First-principles data

HSE06+D3 predicts that kesterite-type copper zinc germanium sulfide has a net magnetic moment μ of 0.00 μB/atom.

r²SCAN gives ClLa$_3$O$_5$Zn (No. 129) a net magnetic moment μ of 0.00 μB/atom.

r²SCAN gives FeSi-type GaPd a net magnetic moment μ of 0.00 μB/atom.

r²SCAN predicts that InRe$_{47}$ (No. 189) has a net magnetic moment μ of 0.00 μB/atom.

GGA-PBE predicts that rock-salt lanthanum monotelluride has a net magnetic moment μ of 0.00 μB/atom.

r²SCAN predicts that HgO$_{16}$Pt$_7$ (No. 12) (remark: the magnetic order is undecided) has a net magnetic moment μ of 0.07 μB/atom.

r²SCAN gives FeB-type CuGd (remark: the magnetic order is undecided) a net magnetic moment μ of 3.97 μB/atom.

r2SCAN+rVV10 gives Bi$_2$CsNb$_3$Sb$_3$ (No. 194) a net magnetic moment μ of 0.00 μB/atom.

GGA-PBE predicts that AcSe (Fm-3m) has a net magnetic moment μ of 0.00 μB/atom.

r²SCAN gives cubic perovskite BaMoO$_3$ a net magnetic moment μ of 0.00 μB/atom.

r2SCAN+rVV10 gives PbIBr (lead bromide iodide) (No. 62) a net magnetic moment μ of 0.00 μB/atom.

r2SCAN+rVV10 predicts that K$_3$NbS$_4$ (No. 62) has a net magnetic moment μ of 0.00 μB/atom.

r2SCAN+D4 predicts that TiOCl (titanium(III) oxychloride) (No. 59) has a net magnetic moment μ of 0.00 μB/atom.

r²SCAN gives GaH$_2$Y$_2$ (No. 164) a net magnetic moment μ of 0.00 μB/atom.

r²SCAN gives GaGePt (No. 62) a net magnetic moment μ of 0.00 μB/atom.

r2SCAN+rVV10 gives AlP$_4$Si$_3$Tl (No. 8) a net magnetic moment μ of 0.00 μB/atom.